When Al2NiTi (space group Fm-3m, cubic) (pressurized to 4.5 GPa) is calculated with PBEsol, the V/N is 13 Å3/atom.

We ran HSE06@PBE on In3GaAl2N6 (space group P3m1) (P3m1 order with 0% unlike pairs) and found that its theoretical energy band gap is 1.4 eV.

We ran PBEsol on Ga4CoTh (space group Cmcm, orthorhombic) (uniaxial strain ε = -3% along [001]) (remark: doubtful: the k-mesh, or the interpolation on it, may be too coarse) and found that its density of states within about 0.4 eV of the Fermi energy is 0.417 states/eV per atom.

We ran PBEsol on Ti2W2CoCu3 (space group I4mm) and found that its density of states within about 0.2 eV of the Fermi energy is 0.836 states/eV per atom.

When NiCoBi2O6 (space group P4mm, tetragonal) is calculated with BLYP, the net magnetic moment μ is 0.1 Bohr magnetons per atom.

We ran PBEsol on a 2D sheet of CuSnO2 (+1.6% uniaxial strain along the shortest lattice vector, other dimensions fixed) and found that its mean distance to the closest neighbouring atom is 2.008 angstrom, its distance between the outermost atomic planes is 1.494 angstrom, its shortest O–neighbor distance in the first coordination shell is 1.926 angstrom and its maximum first-shell bond length around oxygen is 1.951 angstrom.

When GaAlN2 (space group Cm) is calculated with revPBE+D3, the conduction-band effective mass is 0.24 m_0.

When ordered In0.5Ga0.5P (space group P3m1, trigonal) is calculated with MACE-MPA-0 (machine-learned potential), the V/N is 24 Å3/atom.

We ran HSE06 on NbLa3O7 (space group Cmcm, orthorhombic) ((001)-plane biaxial strain: +3%) and found that its theoretical energy band gap is 4.3 eV. In experiments on unstrained NbLa3O7 (phase not stated), the band gap is 3.9 eV (powder).

We ran Tersoff (force field) on SiGe (space group R3) and found that its Voigt–Reuss–Hill shear modulus is 56.29 GPa, its VRH Young's modulus is 138.7 GPa, its elastic tensor component C11 is 165.9 GPa, its elastic tensor component C12 is 52.83 GPa, its elastic tensor component C13 is 40.36 GPa and its elastic tensor component C33 is 178.4 GPa.

We ran PBEsol on Ga2InAs2Sb (space group P3m1, trigonal) and found that its bulk elastic modulus is 55 GPa.

When GeHfCSn (space group R3m) is calculated with LDA, the ΔH_f is 0.3 eV per atom.

When cubic NbC ((001)-plane biaxial strain: +1.6%) is calculated with optB88-vdW (remark: without LO-TO splitting), the highest optical phonon frequency at Γ is 525 1/cm. Experimentally, unstrained NbC (Fm-3m) has a zone-centre TO phonon of 17 THz (zone-centre optical mode, TO and LO not distinguished).

When Li4AsH (space group I41/a, tetragonal) is calculated with HSE06@PBE, the theoretical energy band gap is 1.6 eV.

When C54 Al2Ru (uniaxial strain ε = -2% along [100]) is calculated with r²SCAN (remark: without LO-TO splitting), the highest optical phonon frequency at Γ is 486 1/cm.

We ran r²SCAN+rVV10 on rhombohedral GeTe and found that its ΔH_f is 0.0 eV per atom. In the lab, GeTe (R3m) shows a formation enthalpy of -33.5 kJ/mol, or -0.174 eV/atom.

We ran r²SCAN on TlCu2LaBa2O7 (space group Pmm2, orthorhombic) and found that its V/N is 15 Å3/atom.

When rock-salt ScSe is calculated with LDA, the ΔH_f is -1.8 eV per atom.

We ran SCAN on Bi2Pb2O5 (space group P21/c, monoclinic) (remark: doubtful) and found that its hole conductivity effective mass (directional harmonic mean) is 1.127 m_0.

When HfZrO4 (space group Pc) is calculated with PBEsol, the shortest O–neighbor distance in the first coordination shell is 2.031 angstrom and the maximum first-shell bond length around oxygen is 2.245 angstrom.

We ran LDA on ZnMg2O3 (space group P-3m1, trigonal) and found that its a is 2.963 angstrom, its c is 7.223 angstrom, its mass per unit volume is 4.899 g/cc, its mean distance to the closest neighbouring atom is 2.083 angstrom, its shortest Mg–neighbor distance in the first coordination shell is 2.073 angstrom and its maximum first-shell bond length around magnesium is 2.089 angstrom.

When AlB3N4 (space group Pm, monoclinic) (uniaxial strain ε = +2% along [100]) is calculated with GLLB-SC, the hole conductivity effective mass (directional harmonic mean) is 1.054 m_0.

We ran PBEsol on TiZrPb2O6 (space group I4mm, tetragonal) and found that its V/N is 13 Å3/atom.

When MnCu7Sb4 (space group Amm2) is calculated with PBE, the net magnetic moment μ is 0.3 Bohr magnetons per atom.